Relaxed structures from a DFT study of Te on Sb's site at the Sb core of the 30° Shockley partial in GaSb (F-43m)

They can include metastable forms and reference structures, such as a clean host or a free molecule. Learned potentials proposed many of the starting structures, and made any amorphous part.

The defect in the dipole's cell (Ga288Sb287Te, charge +1), relaxed in r2SCAN:
576
Lattice="23.1983 -21.2788 1.0439 21.9976 21.2788 -0.9209 0 0 17.3492" pbc="T T T"
Sb 13.519 10.185 -0.386
Ga 31.075 11.062 -0.315
Sb 18.609 6.638 -0.195
Sb 26.132 6.621 -0.164
Ga 21.121 7.511 -0.161
Ga 28.626 7.5 -0.223
Sb 21.088 10.166 -0.176
Sb 28.593 10.152 -0.228
Ga 23.596 11.044 -0.172
Ga 16.047 11.056 -0.247
Sb 16.071 13.719 -0.219
Ga 26.091 14.581 -0.168
Sb 23.711 3.082 -0.077
Ga 18.676 3.986 -0.121
Ga 26.204 3.969 -0.105
Sb 23.591 13.7 -0.135
Ga 18.595 14.595 -0.144
Sb 26.113 17.239 -0.091
Sb 18.656 17.253 -0.057
Ga 21.178 18.151 -0.03
Sb 14.02 -0.483 0.149
Ga 23.831 0.43 0.053
Ga 16.465 0.45 0.062
Ga 14.039 -3.147 0.307
Ga 29.066 -3.097 0.265
Sb 31.692 -7.503 0.435
Sb 34.227 -3.878 0.434
Ga 11.609 -6.829 0.502
Ga 34.21 -6.563 0.536
Sb 11.628 -4.213 0.508
Sb 9.079 -7.584 0.637
Ga 6.602 -3.148 0.761
Ga 36.774 -3.036 0.929
Sb 6.625 -0.459 0.897
Ga 4.187 0.465 1.036
Sb 44.593 -0.46 1.177
Ga 42.117 0.446 1.244
Sb 4.523 3.107 1.303
Ga 7.048 4.003 1.285
Sb 36.934 -0.391 1.405
Sb 7.181 6.652 1.489
Ga 37.316 4.055 1.621
Sb 37.353 6.693 1.657
Ga 9.721 7.506 1.683
Sb 12.364 3.039 1.821
Sb 34.832 3.219 1.825
Ga 32.362 7.562 1.797
Sb 32.341 10.201 1.825
Ga 12.259 11.099 1.755
Sb 14.817 6.64 1.865
Sb 29.888 6.632 1.936
Sb 17.315 10.178 1.936
Ga 27.343 11.033 1.949
Sb 10.383 -0.674 1.995
Ga 14.879 3.983 1.957
Ga 29.949 3.977 2.005
Sb 22.378 6.624 2.016
Ga 17.339 7.52 1.959
Ga 24.88 7.502 2.006
Sb 24.844 10.156 1.993
Ga 19.832 11.053 1.99
Sb 19.841 13.71 2.028
Sb 27.33 13.685 1.982
Ga 22.351 14.593 2.045
Sb 32.52 -0.437 2.132
Sb 19.947 3.091 2.069
Sb 27.465 3.085 2.066
Ga 22.449 3.971 2.079
Sb 22.397 17.25 2.133
Ga 24.903 18.141 2.109
Sb 25.133 -0.456 2.212
Ga 20.101 0.443 2.244
Ga 27.625 0.432 2.169
Ga 22.759 -17.263 2.345
Sb 17.613 -0.45 2.29
Ga 12.753 0.436 2.271
Sb 20.259 -18.167 2.38
Sb 22.826 -14.609 2.428
Ga 25.333 -13.719 2.435
Ga 22.828 -6.64 2.44
Sb 22.77 -3.987 2.371
Ga 17.757 -3.104 2.397
Ga 25.273 -3.107 2.375
Ga 17.845 -13.707 2.493
Sb 17.851 -11.058 2.52
Sb 25.364 -11.063 2.472
Ga 20.348 -10.175 2.472
Ga 27.878 -10.185 2.518
Sb 20.328 -7.522 2.456
Sb 27.876 -7.527 2.493
Ga 15.314 -6.664 2.536
Sb 15.275 -4.009 2.483
Sb 30.353 -3.98 2.478
Ga 32.862 -3.054 2.53
Ga 30.391 -6.638 2.576
Ga 10.334 -3.27 2.616
Sb 32.941 -11.094 2.687
Ga 12.849 -10.223 2.66
Sb 12.835 -7.58 2.693
Sb 35.477 -7.501 2.741
Ga 34.809 0.706 2.661
Ga 7.825 -6.723 2.823
Sb 7.839 -4.075 2.877
Ga 38.011 -6.653 2.983
Ga 8.093 0.352 2.971
Sb 38.064 -3.992 3.07
Ga 40.613 -3.127 3.166
Sb 3.04 -0.467 3.216
Ga 0.568 0.453 3.283
Sb 40.888 -0.473 3.398
Ga 38.421 0.393 3.501
Te 8.434 3.066 3.525
Sb 38.538 3.085 3.732
Ga 36.11 7.558 3.845
Sb 10.994 6.607 3.901
Ga 11.137 3.937 3.96
Ga 33.627 4.17 3.985
Sb 33.59 6.777 3.979
Ga 13.535 7.509 4.011
Sb 13.52 10.186 3.954
Ga 31.094 11.051 4.019
Sb 18.605 6.632 4.144
Ga 28.637 7.514 4.111
Sb 28.599 10.166 4.107
Ga 16.046 11.064 4.093
Sb 16.061 13.729 4.124
Sb 16.16 3.09 4.165
Sb 31.21 3.089 4.157
Ga 18.677 3.977 4.218
Ga 26.208 3.968 4.23
Sb 26.144 6.623 4.171
Ga 21.118 7.51 4.177
Sb 21.091 10.166 4.16
Ga 23.599 11.048 4.166
Sb 23.605 13.707 4.2
Ga 18.586 14.596 4.2
Ga 26.11 14.591 4.169
Sb 26.158 17.254 4.245
Ga 31.277 0.408 4.311
Sb 23.716 3.086 4.258
Sb 18.638 17.254 4.295
Ga 21.157 18.15 4.316
Sb 21.396 -0.451 4.398
Sb 28.807 -0.457 4.393
Ga 16.304 0.445 4.431
Ga 23.883 0.435 4.374
Sb 23.988 -18.162 4.51
Ga 26.5 -17.246 4.526
Ga 21.511 -3.103 4.53
Ga 19.019 -17.271 4.569
Sb 19.08 -14.613 4.643
Sb 26.582 -14.595 4.613
Ga 21.577 -13.721 4.606
Sb 21.595 -11.065 4.638
Ga 24.1 -10.18 4.637
Sb 24.087 -7.526 4.619
Ga 26.597 -6.65 4.646
Ga 19.076 -6.644 4.627
Sb 19.02 -3.992 4.563
Sb 26.544 -3.996 4.568
Ga 14.013 -3.132 4.646
Ga 29.05 -3.101 4.609
Sb 13.802 -0.479 4.551
Ga 29.1 -13.714 4.678
Sb 29.154 -11.054 4.702
Ga 16.603 -10.182 4.7
Sb 16.583 -7.533 4.69
Sb 14.119 -11.087 4.794
Ga 31.681 -10.174 4.827
Sb 31.698 -7.499 4.771
Ga 11.548 -6.656 4.846
Sb 34.246 -3.879 4.768
Ga 34.22 -6.564 4.87
Sb 11.524 -3.983 4.861
Sb 9.073 -7.577 4.975
Ga 6.672 -3.15 5.092
Ga 36.816 -3.08 5.245
Sb 6.912 -0.468 5.222
Ga 34.899 0.7 5.174
Ga 4.404 0.447 5.329
Sb 44.506 -0.459 5.551
Ga 42.028 0.449 5.632
Sb 4.583 3.107 5.619
Sb 37.183 -0.462 5.688
Ga 7.092 4.031 5.775
Sb 7.196 6.682 5.8
Ga 37.344 4.06 5.917
Sb 37.363 6.697 5.991
Ga 9.733 7.519 6.043
Sb 34.875 3.198 6.074
Ga 12.261 11.106 6.095
Sb 12.348 3.02 6.23
Sb 14.808 6.626 6.213
Ga 32.354 7.573 6.182
Sb 32.339 10.21 6.184
Ga 14.877 3.963 6.302
Ga 29.94 3.982 6.304
Sb 29.882 6.637 6.275
Ga 17.333 7.512 6.297
Ga 24.883 7.501 6.338
Sb 17.313 10.172 6.27
Sb 24.844 10.154 6.33
Ga 19.832 11.048 6.326
Ga 27.342 11.029 6.289
Sb 27.326 13.68 6.327
Sb 32.748 -0.379 6.412
Sb 19.953 3.092 6.406
Sb 27.458 3.086 6.407
Ga 22.454 3.971 6.416
Sb 22.381 6.624 6.351
Sb 19.847 13.706 6.36
Ga 22.357 14.593 6.377
Ga 24.917 18.154 6.432
Ga 20.13 0.443 6.541
Sb 22.411 17.251 6.458
Sb 17.65 -0.455 6.563
Sb 25.097 -0.459 6.579
Ga 27.575 0.433 6.552
Sb 20.244 -18.165 6.725
Ga 22.75 -17.261 6.692
Sb 22.767 -3.989 6.715
Ga 17.759 -3.108 6.721
Ga 25.268 -3.11 6.716
Sb 22.821 -14.606 6.769
Ga 17.853 -13.704 6.826
Ga 25.327 -13.709 6.784
Sb 25.365 -11.054 6.81
Ga 20.349 -10.174 6.814
Sb 20.325 -7.522 6.801
Sb 27.886 -7.515 6.83
Ga 22.826 -6.642 6.782
Sb 15.278 -4.013 6.804
Sb 30.377 -3.957 6.809
Ga 12.578 0.403 6.771
Sb 17.853 -11.055 6.861
Ga 27.882 -10.175 6.861
Ga 15.321 -6.667 6.861
Ga 30.405 -6.621 6.91
Ga 32.891 -3.014 6.852
Sb 32.945 -11.085 7.025
Ga 12.849 -10.226 6.961
Sb 12.839 -7.585 6.957
Sb 35.474 -7.496 7.083
Ga 10.309 -3.267 7.14
Ga 7.818 -6.728 7.166
Ga 38.005 -6.647 7.335
Sb 7.818 -4.085 7.255
Sb 38.045 -3.984 7.438
Ga 40.588 -3.114 7.517
Sb 3.105 -0.453 7.478
Ga 7.953 0.476 7.505
Ga 0.627 0.457 7.558
Sb 10.299 -0.675 7.754
Sb 40.765 -0.451 7.795
Ga 38.279 0.484 7.941
Sb 8.412 3.085 7.894
Sb 38.51 3.143 8.084
Sb 10.993 6.594 8.248
Ga 36.108 7.564 8.18
Ga 10.991 3.915 8.294
Ga 33.642 4.007 8.296
Sb 33.625 6.664 8.303
Sb 13.521 10.188 8.291
Ga 13.521 7.513 8.351
Sb 28.593 10.153 8.447
Ga 16.05 11.058 8.428
Ga 31.075 11.064 8.359
Sb 16.18 3.088 8.507
Sb 31.176 3.118 8.483
Sb 18.612 6.639 8.481
Sb 26.132 6.621 8.511
Ga 21.124 7.513 8.514
Ga 28.626 7.501 8.452
Sb 21.09 10.167 8.499
Ga 23.597 11.045 8.503
Sb 16.073 13.721 8.456
Sb 23.594 13.702 8.54
Ga 18.596 14.597 8.53
Ga 26.093 14.585 8.508
Ga 31.406 0.476 8.555
Sb 23.712 3.082 8.599
Ga 18.683 3.987 8.554
Ga 26.205 3.969 8.57
Sb 26.12 17.242 8.586
Sb 18.659 17.255 8.618
Ga 21.18 18.153 8.645
Sb 28.913 -0.448 8.69
Ga 16.47 0.45 8.737
Ga 23.832 0.43 8.728
Sb 24.012 -18.16 8.834
Sb 14.028 -0.486 8.833
Sb 21.342 -0.451 8.75
Ga 19.016 -17.266 8.915
Ga 26.53 -17.255 8.854
Sb 26.596 -14.601 8.94
Ga 21.575 -13.719 8.948
Sb 19.004 -3.988 8.903
Sb 26.555 -3.986 8.903
Ga 21.498 -3.103 8.869
Ga 29.066 -3.097 8.94
Sb 19.076 -14.609 8.984
Ga 29.118 -13.727 9.022
Sb 21.6 -11.063 8.977
Sb 29.157 -11.061 9.038
Ga 16.591 -10.185 9.039
Ga 24.104 -10.177 8.978
Sb 16.566 -7.533 9.031
Sb 24.095 -7.522 8.956
Ga 19.06 -6.642 8.967
Ga 26.605 -6.642 8.983
Ga 14.04 -3.149 8.982
Sb 14.095 -11.065 9.132
Sb 31.692 -7.498 9.11
Sb 34.228 -3.876 9.108
Ga 31.681 -10.174 9.167
Ga 11.61 -6.832 9.175
Ga 34.212 -6.56 9.211
Sb 11.63 -4.218 9.184
Sb 9.078 -7.582 9.312
Ga 6.607 -3.135 9.442
Ga 36.774 -3.035 9.603
Sb 6.649 -0.454 9.604
Ga 4.213 0.482 9.716
Sb 44.596 -0.458 9.852
Ga 42.12 0.447 9.917
Sb 4.566 3.122 9.978
Sb 36.934 -0.39 10.079
Ga 7.115 3.997 10.053
Sb 7.182 6.655 10.156
Ga 37.316 4.056 10.296
Sb 37.353 6.694 10.332
Ga 9.716 7.511 10.375
Ga 12.259 11.103 10.431
Sb 12.367 3.046 10.518
Sb 34.832 3.219 10.499
Sb 14.818 6.64 10.543
Ga 32.361 7.562 10.472
Sb 32.341 10.202 10.499
Ga 14.874 3.982 10.63
Sb 29.888 6.632 10.611
Ga 17.338 7.521 10.634
Sb 17.315 10.179 10.611
Ga 27.342 11.033 10.624
Sb 10.371 -0.678 10.68
Sb 19.947 3.092 10.747
Sb 27.465 3.085 10.742
Ga 29.949 3.977 10.68
Sb 22.378 6.624 10.692
Ga 24.88 7.502 10.681
Sb 24.844 10.156 10.668
Ga 19.832 11.054 10.665
Sb 19.842 13.712 10.703
Sb 27.332 13.685 10.656
Ga 22.352 14.595 10.72
Sb 32.52 -0.437 10.806
Ga 27.625 0.432 10.844
Ga 22.45 3.971 10.755
Sb 22.4 17.252 10.807
Ga 24.906 18.148 10.782
Sb 25.133 -0.456 10.888
Ga 12.738 0.435 10.94
Ga 20.102 0.443 10.92
Ga 22.766 -17.263 11.02
Sb 22.77 -3.987 11.047
Sb 17.614 -0.45 10.967
Sb 20.264 -18.166 11.053
Sb 22.83 -14.609 11.102
Ga 25.338 -13.72 11.116
Sb 25.366 -11.064 11.147
Ga 20.348 -10.174 11.148
Sb 20.328 -7.522 11.132
Ga 22.829 -6.64 11.116
Ga 17.756 -3.103 11.072
Ga 25.273 -3.108 11.051
Ga 17.846 -13.706 11.168
Sb 17.851 -11.057 11.195
Ga 27.88 -10.184 11.196
Sb 27.877 -7.527 11.168
Ga 15.314 -6.664 11.211
Sb 15.275 -4.009 11.159
Sb 30.353 -3.978 11.153
Ga 32.863 -3.053 11.205
Ga 12.849 -10.224 11.335
Ga 30.392 -6.637 11.252
Ga 10.337 -3.269 11.289
Ga 34.81 0.706 11.335
Sb 32.943 -11.091 11.363
Sb 12.835 -7.581 11.368
Sb 35.479 -7.498 11.416
Ga 7.825 -6.719 11.498
Sb 7.842 -4.074 11.556
Ga 38.012 -6.651 11.658
Sb 38.065 -3.991 11.744
Ga 8.115 0.452 11.66
Ga 40.614 -3.126 11.84
Sb 3.047 -0.461 11.887
Ga 0.574 0.456 11.956
Sb 40.889 -0.472 12.071
Ga 38.422 0.394 12.175
Sb 8.435 3.067 12.202
Sb 38.539 3.086 12.406
Ga 36.11 7.559 12.52
Ga 10.999 3.891 12.603
Sb 10.999 6.58 12.571
Sb 13.52 10.184 12.628
Ga 33.626 4.17 12.66
Sb 33.589 6.777 12.653
Ga 13.52 7.508 12.683
Ga 31.093 11.05 12.694
Sb 16.155 3.091 12.841
Sb 31.21 3.089 12.832
Sb 18.603 6.631 12.819
Sb 26.143 6.622 12.846
Ga 28.637 7.514 12.785
Sb 21.089 10.165 12.835
Sb 28.599 10.165 12.782
Ga 23.597 11.047 12.84
Ga 16.044 11.064 12.767
Sb 16.061 13.729 12.798
Ga 26.107 14.589 12.842
Sb 23.715 3.085 12.934
Ga 18.671 3.976 12.894
Ga 26.207 3.968 12.905
Ga 21.116 7.509 12.852
Sb 23.603 13.705 12.875
Ga 18.585 14.597 12.875
Sb 26.155 17.25 12.918
Ga 23.882 0.435 13.049
Ga 31.278 0.408 12.986
Sb 18.638 17.255 12.969
Ga 21.156 18.15 12.989
Sb 21.396 -0.45 13.074
Sb 28.807 -0.457 13.068
Ga 16.298 0.446 13.105
Sb 23.996 -18.16 13.182
Ga 19.021 -17.27 13.242
Ga 26.514 -17.256 13.197
Sb 19.019 -3.991 13.238
Sb 26.544 -3.998 13.243
Ga 21.51 -3.103 13.206
Sb 13.796 -0.477 13.22
Sb 19.081 -14.613 13.317
Sb 26.591 -14.602 13.287
Ga 21.579 -13.722 13.28
Sb 21.596 -11.065 13.313
Ga 24.101 -10.181 13.312
Sb 24.087 -7.527 13.294
Ga 26.598 -6.653 13.323
Ga 19.075 -6.644 13.302
Ga 14.011 -3.128 13.321
Ga 29.05 -3.101 13.284
Ga 29.113 -13.72 13.355
Sb 29.156 -11.058 13.378
Ga 16.603 -10.181 13.375
Sb 16.582 -7.532 13.366
Sb 31.698 -7.499 13.446
Sb 34.247 -3.879 13.443
Sb 14.118 -11.086 13.47
Ga 31.681 -10.173 13.503
Ga 11.547 -6.656 13.521
Ga 34.22 -6.563 13.545
Sb 11.524 -3.985 13.534
Sb 9.072 -7.579 13.649
Ga 6.665 -3.15 13.77
Ga 34.899 0.7 13.847
Ga 36.817 -3.079 13.919
Sb 6.911 -0.481 13.87
Ga 4.412 0.451 14.003
Sb 44.505 -0.459 14.221
Ga 42.028 0.449 14.305
Sb 4.59 3.108 14.3
Sb 37.183 -0.462 14.362
Ga 7.126 3.986 14.359
Sb 7.191 6.647 14.476
Ga 37.344 4.06 14.591
Sb 34.875 3.198 14.748
Sb 37.363 6.697 14.665
Ga 9.722 7.508 14.694
Ga 12.258 11.104 14.766
Sb 12.324 3.027 14.865
Sb 14.803 6.622 14.882
Sb 29.881 6.637 14.95
Ga 32.354 7.573 14.857
Sb 17.311 10.17 14.944
Sb 32.339 10.209 14.859
Ga 14.851 3.958 14.972
Ga 29.94 3.982 14.979
Sb 22.38 6.624 15.026
Ga 17.327 7.51 14.971
Ga 24.881 7.5 15.013
Sb 24.842 10.153 15.004
Ga 19.83 11.046 15.001
Ga 27.341 11.028 14.963
Sb 19.844 13.704 15.035
Sb 27.325 13.678 15
Sb 32.748 -0.379 15.087
Sb 19.949 3.092 15.081
Sb 27.458 3.086 15.082
Ga 22.451 3.971 15.091
Ga 22.355 14.591 15.051
Sb 22.406 17.249 15.132
Ga 24.912 18.149 15.103
Sb 17.646 -0.454 15.237
Ga 20.127 0.443 15.216
Ga 27.575 0.432 15.227
Sb 25.098 -0.46 15.253
Sb 20.244 -18.165 15.397
Ga 22.749 -17.262 15.36
Sb 22.823 -14.607 15.443
Sb 22.767 -3.989 15.389
Ga 17.758 -3.107 15.396
Ga 25.268 -3.11 15.391
Ga 12.572 0.422 15.436
Ga 17.853 -13.704 15.5
Ga 25.331 -13.713 15.452
Sb 17.853 -11.055 15.535
Sb 25.366 -11.058 15.485
Ga 20.349 -10.174 15.488
Ga 27.884 -10.181 15.536
Sb 20.325 -7.522 15.475
Sb 27.888 -7.52 15.507
Ga 15.32 -6.666 15.536
Ga 22.826 -6.642 15.457
Sb 15.277 -4.011 15.478
Sb 30.377 -3.958 15.484
Ga 32.891 -3.015 15.527
Ga 12.849 -10.225 15.637
Sb 12.838 -7.583 15.633
Ga 30.406 -6.622 15.585
Sb 32.944 -11.094 15.697
Sb 35.473 -7.498 15.757
Ga 7.818 -6.732 15.841
Ga 10.306 -3.266 15.811
Sb 7.817 -4.09 15.926
Ga 38.003 -6.647 16.009
Sb 38.045 -3.985 16.113
Sb 3.095 -0.457 16.14
Ga 40.588 -3.115 16.191
Ga 0.62 0.455 16.231
Ga 7.942 0.467 16.152
Sb 10.293 -0.671 16.418
Sb 40.765 -0.452 16.468
Sb 8.405 3.078 16.547
Ga 38.278 0.484 16.616
Sb 38.509 3.142 16.759
Ga 10.98 3.912 16.942
Sb 10.99 6.591 16.906
Ga 36.108 7.564 16.854
Ga 33.642 4.006 16.971
Sb 33.626 6.664 16.978
Ga 13.518 7.51 17.019
Ga 31.406 0.476 17.229
Sb 16.17 3.088 17.175
Sb 31.176 3.118 17.158
Sb 21.341 -0.452 17.424
Sb 28.913 -0.448 17.365
Sb 24 -18.163 17.509
Ga 26.515 -17.258 17.507
Ga 21.498 -3.103 17.544
Ga 19.015 -17.266 17.589
Sb 26.593 -14.605 17.614
Ga 21.575 -13.72 17.62
Ga 24.104 -10.178 17.65
Sb 24.095 -7.523 17.63
Ga 19.06 -6.643 17.641
Sb 19.004 -3.988 17.577
Sb 26.555 -3.987 17.577
Sb 19.075 -14.609 17.658
Ga 29.12 -13.741 17.681
Sb 21.599 -11.064 17.651
Sb 29.158 -11.073 17.716
Ga 16.592 -10.186 17.713
Sb 16.566 -7.533 17.705
Ga 26.605 -6.643 17.656
Sb 14.095 -11.066 17.806
Ga 31.679 -10.179 17.836
